harmonic transition-state theory on RPBE//rev-vdW-DF2 predicts that the Si2Cl6* → SiCl2SiCl3* + Cl* elementary reaction on Si-terminated IrSi ((011) facet, axes b < a < c) with an Ir precoverage of 19.1 per nm² (supercell area of 1.57 nm²) (remark: the surface itself rearranges; the saddle is mainly another motion than the bond's breaking; may be too fast, as any rise to the separated fragments isn't counted; the reactant is unbound in this method, so this means little) has a log10 k_fwd (s⁻¹) at 200 °C of 8.3, a log10 k_fwd (s⁻¹) at 300 °C of 9.0 and a log10 k_fwd (s⁻¹) at 400 °C of 9.5. HISS gives an O vacancy near the interface of Al2O3 on In-terminated InP(001) (0.1 Å into the amorphous Al2O3 from interface 1, the upper cation-terminated (001) face of InP against Al2O3) (remark: one site in one model; includes a wider rearrangement of the stack; a lower structure may be missing; the same calculation in HSE06 missed its lab check) an ε(+2/0) − E_VBM, InP of 0.58 eV. HSE06 ΔSCF on r²SCAN geometries predicts that Cu replacing Ga (CuGa) in wurtzite GaN (charge -2, atom: Ga with 4 N at 1.88 to 1.98 Å, 3.2 Å from the defect) (remark: such values missed their lab check, which had only other elements) has a change in gallium 2p binding energy from its perfect-crystal value of -1.00 eV. r²SCAN predicts that an O atom (neighbours Ga at 1.86 Å (which has 5 O), Zn at 1.96 Å (4 O), Ga at 1.98 Å (5 O), Ga at 2.22 Å (4 O); 2.44 Å from the defect) at interstitial H (charge -1; as H on metal; nearest metals Ga at 1.6 Å, Zn at 2.4 Å, Ga at 2.8 Å, Zn at 2.9 Å and Ga at 3.0 Å) in amorphous indium gallium zinc oxide with an atomic ratio of In:Ga:Zn = 1:4:1 (remark: such values missed their lab check; a learned potential made the glass; usually not the lowest form at this charge) has a NQCC C_Q for ¹⁷O of 2.81 MHz and an asymmetry parameter of the nuclear quadrupole interaction of 0.84. PBEsol ΔSCF on r²SCAN+rVV10 geometries predicts that a C atom (bonded to 3 H and C; one of 6 alike) of intact adsorbed W(NtBu)2(NMe2)2 on clean Ir(111) surface (surface coverage 0.63 nm⁻²) (remark: its lab check passed, but had no case like this; a charge-transfer final state, so the main line may lie higher) has an EB(C 1s) (EF = 0, calibrated to one experimental line) of 284.87 eV. LAK ΔSCF on r²SCAN geometries gives a random atom in amorphous indium gallium zinc oxide with an atomic ratio of In:Ga:Zn = 1:2:1 (no defects introduced) (remark: not checked against measurements; a learned potential made the glass) a mean Ga 2p core-level binding-energy shift over 16 sites (relative to the Ga mean in the defect-free film) of 0.11 eV, a XPS binding-energy shift of Ga 2p from the gallium average in the defect-free film (lowest value among 16 sites) of -0.32 eV, a highest Ga 2p core-level shift among 16 sites, relative to the mean Ga 2p binding energy of the defect-free film of 0.54 eV, a 1σ scatter in ΔEB(Ga 2p) over 16 sites of 0.23 eV, an avg. ΔBE(Ga 2p) (11 sites bonded to 4 O, vs. mean Ga BE of the defect-free film) of 0.12 eV and an avg. ΔBE(Ga 2p) (5 sites bonded to 5 O, vs. mean Ga BE of the defect-free film) of 0.08 eV. PBEsol on rescaled r²SCAN geometries gives one additional C atom incorporated in an amorphous MoN matrix (one supercell, lowest-energy site, neighbors Mo 2.06, Mo 2.12, Mo 2.16, Mo 2.18, Mo 2.22, Mo 2.31 Å, no zero-point energy) (remark: not checked against measurements; a most stable site has a host atom moved to another place, and a lower one may have been missed; a learned potential made the glass) an Es at the most stable site per atom (diamond reference) of 0.49 eV. r²SCAN+rVV10 predicts that CO on a fluorinated bixbyite Y2O3(111) slab with 9.3 surface F per nm² (coverage 0.52 × 10¹⁴ cm⁻², molecular state) (remark: one of several forms of this termination) has a surface preparation energy (distortion to the adsorption geometry) of 0.02 eV, an adsorbate strain energy (distortion/interaction analysis) of 0.00 eV, an E_int between the deformed adsorbate and surface of -0.41 eV, a ΔEc,nl on adsorption (nonlocal dispersion term) of -0.09 eV, a change in zero-point vibrational energy on adsorption of 0.04 eV and a highest harmonic ν̃ of the adsorbate of 2233 cm-1. r²SCAN ΔSCF on r²SCAN+rVV10 geometries gives a surface Ti atom (bonded to 5 N, and to In of the adsorbate; 0.1 Å below the adsorbate-free surface's top heavy atom) beside the adsorbed product of the step InMe3 → InMe2* + Me* on bare TiN(100) (coverage 0.86 per nm²) (remark: its lab check passed, but had no case like this; its calibration, in a metal, may not carry over; the product may have lower forms) an EB(Ti 2p3/2) (EF = 0, calibrated to one experimental line) of 454.77 eV. PBE0-D3(BJ) on r²SCAN+rVV10 geometries predicts that the reaction Ta-O + HBr → Ta-Br + H-O of one molecule with one Ta-O bond in Ta2O5 glass (for cleavage of one 2.01 Å bond selected for a low transition-state energy, where the attacked Ta has 5 O neighbors and the departing O has 3 Ta neighbors, with angles of 100° and 141° to the bond at that O) (remark: a learned potential made the glass; the attacked bond doesn't fully break) has a calculated supercell bandgap at the Γ point in the transition state of 4.72 eV and a calculated Γ-point band gap of the product supercell of 4.51 eV. transition-state theory on rev-vdW-DF2//r²SCAN+rVV10 predicts that the reaction O-H* + O-ZnEt* → (O)2Zn* + C2H6 (later ligand exchange; following O-H* + ZnEt2 → O-ZnEt* + C2H6; the grafted Zn is bonded to one O and one OH of the surface) on hydroxylated rutile SnO2(110) with terminal OH at 4.7 nm⁻² and bridging OH at 4.7 nm⁻² (1.29 nm² supercell) (remark: r2SCAN+rVV10 missed its lab check on barriers; sensitive to the slab's thickness) has a log10 of the rate coefficient for crossing the barrier, in s⁻¹, at 100 °C of 1.9, a log10 of the rate coefficient for crossing the barrier, in s⁻¹, at 200 °C of 4.1, a log10 of the rate coefficient for crossing the barrier, in s⁻¹, at 300 °C of 5.5 and a log10 of the rate coefficient for crossing the barrier, in s⁻¹, at 400 °C of 6.6. r²SCAN predicts that the N-H pair (N_O–H_i) in rutile GeO2 (charge +1, Cs symmetry, atom: the defect's N, with 3 Ge as neighbours) has an Einstein wavenumber ν̃_E in the stiffest direction with the remaining atoms held fixed of 751 cm-1, a ν̃_E (intermediate-stiffness axis, all other atoms fixed) of 685 cm-1 and an Einstein wavenumber along the softest principal axis (all other atoms fixed) of 438 cm-1.